Calculated properties

crystal & space group & functional & remark & result \\
\hline
Bi25GaO39 & P1, #1 & r2SCAN with HSE06 band edges & - & p-type pinning level above the valence band edge 1.07 eV; n-type Fermi-level limit below the conduction band edge 0.92 eV \\
y-O7Si2Y2 & - & r2SCAN with HSE06 band edges & only lower bounds & p-type pinning level above the valence band edge 0.87 eV; n-type Fermi-level limit below the conduction band edge 1.58 eV \\
Hf2N2S & Immm, #71 & r2SCAN with HSE06 band edges & - & p-type pinning level above the valence band edge 0.47 eV; n-type Fermi-level limit below the conduction band edge -0.07 eV \\
BRbS3 & P21/c, #14 & r2SCAN with HSE06 band edges & only lower bounds & p-type pinning level above the valence band edge -0.28 eV \\
3R beta-CuSCN & R3m & r2SCAN with HSE06 band edges & - & p-type pinning level above the valence band edge -0.60 eV; n-type Fermi-level limit below the conduction band edge 2.21 eV \\
FO4PZr & C2/c, #15 & r2SCAN with HSE06 band edges & - & p-type pinning level above the valence band edge 1.66 eV; n-type Fermi-level limit below the conduction band edge 1.78 eV \\
SrLuCuS3 & Cmcm & r2SCAN with HSE06 band edges & - & p-type pinning level above the valence band edge -0.24 eV; n-type Fermi-level limit below the conduction band edge 0.68 eV \\
antifluorite Na2Se & Fm-3m & r2SCAN+rVV10 with HSE06 band edges & - & p-type pinning level above the valence band edge 0.44 eV; n-type Fermi-level limit below the conduction band edge -0.91 eV \\